Computed values

With r2SCAN, we obtain for rhombohedral Mn₆TeO₁₂ in R-3 a modulus of rigidity of 80 GPa and a Young's modulus (Y) of 204 GPa.
Calculations on EuPd3Se4 in Pm-3n with r2SCAN yield a modulus of rigidity of 27 GPa and a Young's modulus (Y) of 73 GPa.
Calculations on triclinic ordered Hf₀.₇₅Zr₀.₂₅O₂ in P1 with r2SCAN yield a modulus of rigidity of 100 GPa and a Young's modulus (Y) of 258 GPa.
Calculations on triclinic MnSi₃P₅ in P1 with r2SCAN yield a modulus of rigidity of 100 GPa and a Young's modulus (Y) of 234 GPa.
Calculations on tetragonal Zr₄N₃ in P4/mmm with r2SCAN yield a modulus of rigidity of 87 GPa and a Young's modulus (Y) of 230 GPa.
With r2SCAN+U, we obtain for monoclinic Ti₄GeV₂O₁₅ in C2/c a modulus of rigidity of 100 GPa and a Young's modulus (Y) of 255 GPa.
Calculations on hexagonal CoNi₃ in P-6m2 with r2SCAN yield a modulus of rigidity of 97 GPa and a Young's modulus (Y) of 253 GPa.
Calculations on Os2IrB6 in Pmmn with r2SCAN yield a modulus of rigidity of 122 GPa and a Young's modulus (Y) of 323 GPa.
With r2SCAN+rVV10, we obtain for trigonal TmAgTe₂ in P-3m1 a modulus of rigidity of 22 GPa and a Young's modulus (Y) of 59 GPa.
Calculations on tetragonal Zr₅Te₄ in I4/m with r2SCAN yield a modulus of rigidity of 35 GPa and a Young's modulus (Y) of 90 GPa.
With r2SCAN, we obtain for orthorhombic Ag₃Au₂In in Pmmm a modulus of rigidity of 22 GPa and a Young's modulus (Y) of 61 GPa.
With r2SCAN+rVV10, we obtain for monoclinic ordered SiTe₀.₅S₁.₅ in C2 a modulus of rigidity of 19 GPa and a Young's modulus (Y) of 47 GPa.
Calculations on SnSb2Te in R3m with r2SCAN+rVV10 yield a modulus of rigidity of 23 GPa and a Young's modulus (Y) of 56 GPa.
With r2SCAN, we obtain for orthorhombic HgZn₂Sb₃ in Pbca a modulus of rigidity of 28 GPa and a Young's modulus (Y) of 72 GPa.
With r2SCAN, we obtain for orthorhombic LaWB₄ in Cmmm a modulus of rigidity of 168 GPa and a Young's modulus (Y) of 393 GPa.
With r2SCAN, we obtain for hexagonal lanthanum phosphide in P6₃/mmc a modulus of rigidity of 44 GPa and a Young's modulus (Y) of 111 GPa.
Calculations on monoclinic Cs₂Cr₃Te₄ in C2/c with r2SCAN yield a modulus of rigidity of 7 GPa and a Young's modulus (Y) of 18 GPa.
Calculations on orthorhombic CaLaCoN₂ in Pnma with r2SCAN yield a modulus of rigidity of 53 GPa and a Young's modulus (Y) of 134 GPa.
With r2SCAN+rVV10, we obtain for Aurivillius-phase Sr₂Bi₄Ti₅O₁₈ in Aea2 a modulus of rigidity of 66 GPa and a Young's modulus (Y) of 163 GPa.
Calculations on triclinic Ga₄OSe₅ in P1 with r2SCAN yield a modulus of rigidity of 21 GPa and a Young's modulus (Y) of 52 GPa.
Calculations on rhombohedral MgHfS₃ in R-3 with r2SCAN yield a modulus of rigidity of 37 GPa and a Young's modulus (Y) of 97 GPa.
With r2SCAN, we obtain for monoclinic Li₃BeGeP₃ in Cm a modulus of rigidity of 32 GPa and a Young's modulus (Y) of 79 GPa.
Calculations on HfTa7Ge8As7Se in P4mm with r2SCAN yield a modulus of rigidity of 100 GPa and a Young's modulus (Y) of 245 GPa.
With r2SCAN+U, we obtain for Lu4HfTi3O14 in Cc a modulus of rigidity of 85 GPa.